Simulation summary

Crystal; Space group; System; Theory; Energy of substitution [eV]
tau-Co23B6; -; Si_Co defect (next to 3 B), sublattice concentration 1/23; r2SCAN; 0.0
Nb2MoO8; P1, No. 1; Sn_Nb defect (site 2 of 2), sublattice concentration 1/6; PBEsol; 5.8